According to DFT-r2SCAN, MnCo5N2 (Cmmm) has a maximum local magnetic moment of 3.76 μB, a saturation magnetisation μ_0M_s of 0.00 T, an absolute spin polarisation at the Fermi level of 0.00 % and a lowest energy among non-FM spin configurations, referenced to FM of -22.2 meV per magnetic atom.